Computed values

At the HSE06 hybrid DFT level, Sr2ZnS3 (space group Pnma) shows a calculated widest band gap in the vicinity of the Fermi level of 3.383 eV and a calculated E_gap (HOMO-LUMO) of 3.383 eV.

At the DFT (PBEsol) level, Li substituting for Ta in D022 TaAl3 (1 of 9 replaced) shows an average DOS within approximately ±0.4 eV of the Fermi level of 0.218 states/eV per atom.

According to HSE06 hybrid DFT, Si substituting for O (4-fold site) in Zr3GeO8 (space group I-42m) (1 in 16) has a unit cell dimension a of 5.235 Å, a cell parameter along the c axis of 10.34 Å, an average distance from the dopant site to its nearest neighbor of 1.763 Å and a relative variation of the volume per atom of 7.109 %.

At the rMS-RPBEl level, Mn3FeCoGe3 (space group P6_322) (remark: doubtful: it includes the strain energy of another functional's geometry) shows a formation energy of -0.18 eV/atom.

At the HSE06 hybrid DFT level, neutral Sn on the Rh site (10-fold site) in HfRhSn (space group P-62c) (36-atom supercell, referenced to the pure elements) (remark: doubtful: it includes the strain energy of another functional's geometry) shows a formation energy of 3.18 eV.

At the vdW-DF-C09 level, Y3IrAg2 (space group P-3m1) (remark: doubtful: it includes the strain energy of another functional's geometry) shows a formation energy of -0.54 eV/atom.

According to PET-OMat-S (machine-learned potential), a (100) slab of EuAu2Ge2 (space group I4/mmm) (4.4 Å thick layer) has a surface energy of 0.66 J m-2.

At the HSE03 level, La2Co3NiSi4 (space group P-4m2) shows an average DOS within approximately ±0.4 eV of the Fermi level of 0.436 states/eV per atom, a spin polarisation of the electronic states near the Fermi level of 9.01 % and a maximum atom-resolved spin moment of 1.620 μ_B.

At the HSE06 hybrid DFT level, Ti substituting for Nb (site 3 of 5) in Nb2AsP (space group C2) (1 in 16) (remark: doubtful: it includes the strain energy of another functional's geometry) shows a substitution energy E_sub of 0.07 eV.

At the r2SCAN meta-GGA level, Zn substituting for Cu in GdAuCu4 (space group F-43m) (1 of 16 replaced) shows an average DOS within approximately ±0.4 eV of the Fermi level of 0.441 states/eV per atom, a spin polarisation of the electronic states near the Fermi level of -7.80 %, a net spin magnetization integrated over the cell of 28.88 μ_B and a maximum atom-resolved spin moment of 6.824 μ_B.

According to HSE06 hybrid DFT, Al substituting for In in La3RhIn3Si2 (space group P31m) (1 in 9) has an average DOS within approximately ±0.4 eV of the Fermi level of 0.286 states/eV per atom.

At the DFT (PBEsol) level, a neutral vacancy on the Sb sublattice (next to 2 S and 4 Te) in a sheet of Sb4STe5 (40-site supercell) shows a thickness excluding van der Waals radii of 7.418 Å, an average displacement of first-nearest-neighbor atoms away from the defect site of -0.461 Å and a max. displacement of host atoms of 2.610 Å.

According to DFT (PBEsol), neutral Ge on the Si site (site 5 of 10) in SnGeSi10 (space group P3m1) (48-site supercell) has a calculated E_gap (HOMO-LUMO) of 0.000 eV.

According to HSE06+D3, a nanosheet of CdI2-type SiS2 (space group P-3m1) (2-layer slab) has a calculated energy gap of 2.28 eV.

According to DFT (PBEsol), black P (space group Cmce) has an average DOS within approximately ±0.4 eV of the Fermi level of 0.085 states/eV per atom.

According to HSE06 hybrid DFT, a nanosheet of As2S2Se has an E_vac − E_VBM of 6.25 eV.

According to DFT (PBEsol), a (010) slab of Yb2OS2 (space group P2_1/c) (6.7 Å thick layer) has a surface energy of 1.23 J m-2.

At the r2SCAN+SOC level, the (100) surface of MgRh2Zn2 (space group P4/mbm) (6.9 Å film) shows a vacuum work function of 4.33 eV.

At the HSE06 hybrid DFT level, CoRh2SeS3 (space group R-3m) shows a calculated energy gap of 0.00 eV.

At the PET-OMat-S (machine-learned potential) level, a neutral vacancy on the Al sublattice (next to 8 Al and 4 Ta) in Ta4Al5 (space group I4/mmm) (27-atom supercell, Ta-rich conditions) shows a formation energy of 1.58 eV.

According to rVV10, ZnHg2S3 (space group P1) has a density of 6.763 g cm⁻³, a mean NN distance of 2.376 Å, a unit cell dimension a of 4.220 Å, a b-axis lattice constant of 6.966 Å, a cell parameter along the c axis of 10.06 Å and a mean nearest-neighbour (NN) distance of mercury for a coordination number of 2 of 2.454 Å.

According to r2SCAN-L, a (001) slab of Ti2NbCN2 (space group I4/mmm) (12.8 Å thick layer) has an average DOS within approximately ±0.2 eV of the Fermi level of 0.350 states/eV per atom.

At the r2SCAN+D3(BJ)-ATM level, a neutral vacancy on the Sr sublattice in B1 SrS (32-atom supercell, S-rich conditions) shows a formation energy of 3.29 eV.

At the r2SCAN meta-GGA level, neutral As on the Al site (next to 4 P) in GaAl3P3As (space group Amm2) (32-site supercell) shows a calculated widest band gap in the vicinity of the Fermi level of 0.408 eV and a calculated E_gap (HOMO-LUMO) of 0.408 eV.

At the BLYP level, TiPd4 (space group I4/m) (remark: doubtful: it includes the strain energy of another functional's geometry) shows a formation energy of -0.41 eV/atom.

According to DFT (PBEsol), RbTlIn2I2Cl2 (space group P2/m) has a mean nearest-neighbour (NN) distance of iodine for a coordination number of 6 of 3.370 Å and a mean nearest-neighbour (NN) distance of chlorine for a coordination number of 6 of 3.369 Å.

At the DFT (PBEsol) level, Cs4ClI3 (space group Cmmm) shows a calculated widest band gap in the vicinity of the Fermi level of 3.863 eV and a calculated E_gap (HOMO-LUMO) of 3.863 eV.

At the DFT (PBEsol) level, a (010) slab of Bi4SeTe5 (space group C2/m) (8.7 Å thick layer) shows a mean NN distance of 2.877 Å, a z_max − z_min of the slab's atomic positions of 7.408 Å and a shortest interatomic distance of 2.792 Å.

According to r2SCAN meta-GGA, Hf3Ti2N5 (space group I4/mmm) has a unit cell dimension a of 3.128 Å, a cell parameter along the c axis of 22.26 Å, a density of 10.70 g cm⁻³, a mean NN distance of 2.190 Å and a shortest interatomic distance of 2.162 Å.

According to r2SCAN+SOC, a (001) slab of PtBiS (space group P2_13) (9.4 Å thick layer) has a vacuum work function of 4.57 eV.

According to r2SCAN meta-GGA, a (010) slab of Co2PtNi3 (space group Amm2) (7.7 Å thick layer) has a magnetic moment of 1.12 μB/atom.

At the r2SCAN+SOC level, Ti2AgAl3 (space group Cmmm) shows a volume per atom of 16.0 Å³ per atom.